{"compound": "Tl₂ZnVF₆", "space_group": "Fm3̄m", "method": "r2SCAN+U", "vanadium 3d occupation number per atom": 3.4, "vanadium 3d band centre (filled states only, valence band top at zero) [eV]": -0.65, "fluorine 2p occupation number per atom": 5.7, "fluorine 2p band centre (filled states only, valence band top at zero) [eV]": -5.84}
{"compound": "Fe₅Rh", "space_group": "Cmmm", "method": "r2SCAN", "iron 3d occupation number per atom": 6.7, "Fe 3d-band center vs. E_F (occupied states) [eV]": -2.50, "rhodium 4d occupation number per atom": 8.4, "Rh 4d-band center vs. E_F (occupied states) [eV]": -3.11}